Simulation summary

Li<sub>2</sub>SiSe<sub>3</sub> (Cc, monoclinic), temperature: 300, mass of: Li, mass: 63.5 / Boltzmann equation in r²SCAN+rVV10, with Li's mass set to 63.5 / Tr(κ<sub>ph</sub>)/3 at T = 300 K from the phonon Boltzmann equation at the r2SCAN level, with one atomic species assigned a different mass: 1.73 W/m·K / r2SCAN Boltzmann-transport lattice thermal conductivity κ<sub>l</sub> along the best-conducting direction at 300 K after mass substitution on one element: 2.05 W/m·K / r2SCAN BTE phonon thermal conductivity κ<sub>ph</sub> in the direction of poorest heat conduction at 300 K, with one element assigned a different mass: 1.46 W/m·K / ratio of maximum to minimum directional lattice thermal conductivity at 300 K from the Boltzmann transport equation with r2SCAN and an altered atomic mass for one element: 1.40 / r2SCAN BTE isotope-pure κ<sub>ph</sub> at T = 300 K, averaged over directions, with one element assigned a different mass: 1.77 W/m·K / average phonon linewidth-to-frequency ratio at 300 K from the r2SCAN Boltzmann transport equation with the mass of one element modified: 2.60 %
BaSrPtZn (R3m, rhombohedral) / r²SCAN / shear modulus μ: 9 GPa / elastic modulus (E): 23 GPa
Ag<sub>2</sub>MgSiSeS<sub>3</sub>(001) surface (Cm, monoclinic) / r²SCAN / surface energy: 0.38 J/m2
zinc-blende ZnS, temperature: 300, grain: 20 / Boltzmann equation in the hybrid HSE06 / mean phonon thermal conductivity at 300 K from Boltzmann transport with the HSE06 hybrid functional: 35.35 W/m·K / smallest eigenvalue of κ<sub>lat</sub> (HSE06, phonon BTE, T = 300 K): 35.35 W/m·K / max-to-min anisotropy ratio of the phonon thermal conductivity at 300 K from HSE06 BTE calculations: 1.00 / mode-averaged relative phonon linewidth ⟨Γ/ω⟩ (HSE06 + BTE, 300 K): 1.93 % / coherence fraction κ<sub>C</sub>/κ<sub>L</sub> at 300 K (HSE06, BTE): 1.00 % / κ<sub>l</sub>,avg (HSE06, T = 300 K, grain size 20 nm): 4.39 W/m·K [expt.: thermal conductivity 0.27 W/(cm K) (cubic, 300 K)]